First-principles data

According to HSE, Hf1 Ir2 Zn1 [#123] (remark: without LO-TO splitting) has a highest phonon wavenumber at q = 0 (without LO–TO splitting) of 209 cm-1.
According to MACE-MPA-0 (machine-learned potential), SrIrGe2 [R-3m] (remark: without LO-TO splitting) has a highest phonon wavenumber at q = 0 (without LO–TO splitting) of 170 cm-1.
According to r²SCAN, Mg6 O3 S1 Se2 [#1] (at 6 GPa) (remark: without LO-TO splitting) has a highest phonon wavenumber at q = 0 (without LO–TO splitting) of 637 cm-1.
According to PET-OMAD-S (machine-learned potential), BaCuBi [P-6m2] (remark: without LO-TO splitting) has a highest phonon wavenumber at q = 0 (without LO–TO splitting) of 157 cm-1.